| Crystal | Functional | Result |
|---|---|---|
| CuZn(110)/N-terminated TaN(11−21) (ε-TaN type) interface | r2SCAN+rVV10 | work of separation 2.10 J m-2; effective work of adhesion min(W_sep, 2γ_metal) 2.10 J m-2; contact angle 72.6 deg; equilibrium interface separation d_eq 1.27 Å |
| C15 NdMg₂(111)/cuprite Cu₂O(111) interface | r2SCAN+rVV10 | shortest distance across the interface 2.23 Å; interfacial dipole energy -0.823 eV |